Compound; Symmetry; Functional; Result
Pt2Cu3Zn4; C2/m; DFT-r2SCAN; "N_5d(E_F) of Pt in states/(eV·Pt atom) 0.18; N_3d(E_F) of Cu in states/(eV·Cu atom) 0.076; N_3d(E_F) of Zn in states/(eV·Zn atom) 0.007"
Y6IrSe3S2; C2/m; DFT-r2SCAN; "N_4d(E_F) of Y in states/(eV·Y atom) 0.61; N_5d(E_F) of Ir in states/(eV·Ir atom) 0.16; N_4p(E_F) of Se in states/(eV·Se atom) 0.079; N_3p(E_F) of S in states/(eV·S atom) 0.048"
Ti2Ta5Nb5; C2/m; DFT-r2SCAN; "N_3d(E_F) of Ti in states/(eV·Ti atom) 1.54; N_5d(E_F) of Ta in states/(eV·Ta atom) 1.12; N_4d(E_F) of Nb in states/(eV·Nb atom) 1.17"
Sr3Pd2Au; Cmmm; DFT-r2SCAN; "N_4d(E_F) of Sr in states/(eV·Sr atom) 0.43; N_4d(E_F) of Pd in states/(eV·Pd atom) 0.060; N_5d(E_F) of Au in states/(eV·Au atom) 0.028"
2H-La2Ni7; -; DFT-r2SCAN; "N_5d(E_F) of La in states/(eV·La atom) 0.31; N_4f(E_F) of La in states/(eV·La atom) 0.041; N_3d(E_F) of Ni in states/(eV·Ni atom) 0.65"
Mg3HfPt12; P4/mmm; DFT-r2SCAN; "N_5d(E_F) of Hf in states/(eV·Hf atom) 0.25; N_5d(E_F) of Pt in states/(eV·Pt atom) 0.82"
Co3Al3Si; R-3m; DFT-r2SCAN; "N_3d(E_F) of Co in states/(eV·Co atom) 0.46; N_3p(E_F) of Al in states/(eV·Al atom) 0.21; N_3p(E_F) of Si in states/(eV·Si atom) 0.23"
TmPtGa; Pnma; DFT-r2SCAN; "N_5d(E_F) of Tm in states/(eV·Tm atom) 0.50; N_5d(E_F) of Pt in states/(eV·Pt atom) 0.20; N_4s(E_F) of Ga in states/(eV·Ga atom) 0.042; N_4p(E_F) of Ga in states/(eV·Ga atom) 0.47"
Ti2RhIr; Fm-3m; DFT-r2SCAN; "N_3d(E_F) of Ti in states/(eV·Ti atom) 0.99; N_4d(E_F) of Rh in states/(eV·Rh atom) 0.77; N_5d(E_F) of Ir in states/(eV·Ir atom) 0.40"
La2Pd3GaSi4; P-4m2; DFT-r2SCAN; "N_5d(E_F) of La in states/(eV·La atom) 0.49; N_4f(E_F) of La in states/(eV·La atom) 0.082; N_4d(E_F) of Pd in states/(eV·Pd atom) 0.17; N_4s(E_F) of Ga in states/(eV·Ga atom) 0.061; N_4p(E_F) of Ga in states/(eV·Ga atom) 0.13; N_3p(E_F) of Si in states/(eV·Si atom) 0.27"
CaPt2GeSi; P4/nmm; DFT-r2SCAN; "N_3d(E_F) of Ca in states/(eV·Ca atom) 0.32; N_5d(E_F) of Pt in states/(eV·Pt atom) 0.40; N_4s(E_F) of Ge in states/(eV·Ge atom) 0.031; N_4p(E_F) of Ge in states/(eV·Ge atom) 0.49; N_3p(E_F) of Si in states/(eV·Si atom) 0.29"
Y12InGa6; Im-3; DFT-r2SCAN; "N_4d(E_F) of Y in states/(eV·Y atom) 0.68; N_5s(E_F) of In in states/(eV·In atom) 0.023; N_5p(E_F) of In in states/(eV·In atom) 0.19; N_4s(E_F) of Ga in states/(eV·Ga atom) 0.005; N_4p(E_F) of Ga in states/(eV·Ga atom) 0.61"
ScFePH; P4/nmm; DFT-r2SCAN; "N_3d(E_F) of Sc in states/(eV·Sc atom) 0.27; N_3d(E_F) of Fe in states/(eV·Fe atom) 0.27; N_3p(E_F) of P in states/(eV·P atom) 0.090; N_1s(E_F) of H in states/(eV·H atom) 0.009"
Sr2Rh2ZnIn; Ibam; DFT-r2SCAN; "N_4d(E_F) of Sr in states/(eV·Sr atom) 0.30; N_4d(E_F) of Rh in states/(eV·Rh atom) 0.32; N_3d(E_F) of Zn in states/(eV·Zn atom) 0.008; N_5s(E_F) of In in states/(eV·In atom) 0.070; N_5p(E_F) of In in states/(eV·In atom) 0.32"
Ca4SiP; I41/amd; DFT-r2SCAN; "N_3d(E_F) of Ca in states/(eV·Ca atom) 0.52; N_3p(E_F) of Si in states/(eV·Si atom) 0.067; N_3p(E_F) of P in states/(eV·P atom) 0.031"
BaPd2Au3; P6/mmm; DFT-r2SCAN; "N_5d(E_F) of Ba in states/(eV·Ba atom) 0.21; N_4d(E_F) of Pd in states/(eV·Pd atom) 0.14; N_5d(E_F) of Au in states/(eV·Au atom) 0.067"
Bi3O5; C2/m; DFT-r2SCAN; "N_6s(E_F) of Bi in states/(eV·Bi atom) 0.062; N_6p(E_F) of Bi in states/(eV·Bi atom) 0.019; N_2p(E_F) of O in states/(eV·O atom) 0.093"
Ba3Rh4Sn16; I4/mmm; DFT-r2SCAN; "N_5d(E_F) of Ba in states/(eV·Ba atom) 0.29; N_4d(E_F) of Rh in states/(eV·Rh atom) 0.40; N_5s(E_F) of Sn in states/(eV·Sn atom) 0.067; N_5p(E_F) of Sn in states/(eV·Sn atom) 0.38"
Ti9Nb4Al11; Cmmm; DFT-r2SCAN; "N_3d(E_F) of Ti in states/(eV·Ti atom) 0.87; N_4d(E_F) of Nb in states/(eV·Nb atom) 0.55; N_3p(E_F) of Al in states/(eV·Al atom) 0.13"
Zr3ZnAl; Cmcm; DFT-r2SCAN; "N_4d(E_F) of Zr in states/(eV·Zr atom) 0.77; N_3d(E_F) of Zn in states/(eV·Zn atom) 0.007; N_3p(E_F) of Al in states/(eV·Al atom) 0.22"
Sc3Pt2Au3; P-62m; DFT-r2SCAN; "N_3d(E_F) of Sc in states/(eV·Sc atom) 1.04; N_5d(E_F) of Pt in states/(eV·Pt atom) 0.16; N_5d(E_F) of Au in states/(eV·Au atom) 0.079"
Y6AuIn5; Cmmm; DFT-r2SCAN; "N_4d(E_F) of Y in states/(eV·Y atom) 1.01; N_5d(E_F) of Au in states/(eV·Au atom) 0.23; N_5s(E_F) of In in states/(eV·In atom) 0.038; N_5p(E_F) of In in states/(eV·In atom) 0.25"
HfZrCoRh; F-43m; DFT-r2SCAN; "N_5d(E_F) of Hf in states/(eV·Hf atom) 0.72; N_4d(E_F) of Zr in states/(eV·Zr atom) 0.76; N_3d(E_F) of Co in states/(eV·Co atom) 0.27; N_4d(E_F) of Rh in states/(eV·Rh atom) 0.47"
BaCuZnP2; C2/m; DFT-r2SCAN; "N_5d(E_F) of Ba in states/(eV·Ba atom) 0.12; N_3d(E_F) of Cu in states/(eV·Cu atom) 0.26; N_3d(E_F) of Zn in states/(eV·Zn atom) 0.022; N_3p(E_F) of P in states/(eV·P atom) 0.48"
CrFeGaC; P-3m1; DFT-r2SCAN; "N_3d(E_F) of Cr in states/(eV·Cr atom) 0.16; N_3d(E_F) of Fe in states/(eV·Fe atom) 0.29; N_4s(E_F) of Ga in states/(eV·Ga atom) 0.013; N_4p(E_F) of Ga in states/(eV·Ga atom) 0.072; N_2p(E_F) of C in states/(eV·C atom) 0.023"
Ti2Pd3Ag; P4mm; DFT-r2SCAN; "N_3d(E_F) of Ti in states/(eV·Ti atom) 0.58; N_4d(E_F) of Pd in states/(eV·Pd atom) 0.095; N_4d(E_F) of Ag in states/(eV·Ag atom) 0.023"
Y2MgAl2; P4/mbm; DFT-r2SCAN; "N_4d(E_F) of Y in states/(eV·Y atom) 0.86; N_3p(E_F) of Al in states/(eV·Al atom) 0.54"
VNi12Cu3; P4/mmm; DFT-r2SCAN; "N_3d(E_F) of V in states/(eV·V atom) 0.92; N_3d(E_F) of Ni in states/(eV·Ni atom) 0.84; N_3d(E_F) of Cu in states/(eV·Cu atom) 0.29"
TbFe6Sn6; Cmcm; DFT-r2SCAN; "N_5d(E_F) of Tb in states/(eV·Tb atom) 0.52; N_3d(E_F) of Fe in states/(eV·Fe atom) 0.47; N_5s(E_F) of Sn in states/(eV·Sn atom) 0.033; N_5p(E_F) of Sn in states/(eV·Sn atom) 0.15"
ScPd6Ga; Cmmm; DFT-r2SCAN; "N_3d(E_F) of Sc in states/(eV·Sc atom) 0.20; N_4d(E_F) of Pd in states/(eV·Pd atom) 0.45; N_4s(E_F) of Ga in states/(eV·Ga atom) 0.11; N_4p(E_F) of Ga in states/(eV·Ga atom) 0.11"
Zr2FeAs; P21/m; DFT-r2SCAN; "N_4d(E_F) of Zr in states/(eV·Zr atom) 0.60; N_3d(E_F) of Fe in states/(eV·Fe atom) 0.56; N_4s(E_F) of As in states/(eV·As atom) 0.013; N_4p(E_F) of As in states/(eV·As atom) 0.10"
Sr3Cu2Zn9; Immm; DFT-r2SCAN; "N_4d(E_F) of Sr in states/(eV·Sr atom) 0.82; N_3d(E_F) of Cu in states/(eV·Cu atom) 0.082; N_3d(E_F) of Zn in states/(eV·Zn atom) 0.007"